Computed values

[ωB97X-D3(BJ)] gaseous Hdmpd⁺, doublet, cation of: 2,4-dimethyl-1,3-pentadiene: shortest C–H bond length = 1.094 Å, largest bond distance r(C–H) = 1.105 Å, C-C bond length (min.) = 1.394 Å, largest bonded C–C distance = 1.503 Å
[ωB97X-D3(BJ)] gaseous TMCTS⁺, doublet, cation of: 2,4,6,8-tetramethylcyclotetrasiloxane: shortest C–H bond length = 1.097 Å, largest bond distance r(C–H) = 1.102 Å, shortest Si–C bond length = 1.833 Å, largest bond distance r(Si–C) = 2.170 Å, shortest Si–H bond length = 1.470 Å, largest bond distance r(Si–H) = 1.480 Å
[ωB97X-D3(BJ)] gaseous HNsBu2, name: di-sec-butylamine: shortest C–H bond length = 1.100 Å, largest bond distance r(C–H) = 1.112 Å, C-C bond length (min.) = 1.526 Å, largest bonded C–C distance = 1.533 Å, bond length between C and N = 1.466 Å, bond length between N and H = 1.013 Å
[ωB97X-D3(BJ)] gaseous thd⁻, singlet, anion of: the neutral radical of the 2,2,6,6-tetramethyl-3,5-heptanedionato ligand: shortest C–H bond length = 1.090 Å, largest bond distance r(C–H) = 1.106 Å, C-C bond length (min.) = 1.411 Å, largest bonded C–C distance = 1.569 Å, shortest C–O bond length = 1.246 Å, largest bond distance r(C–O) = 1.258 Å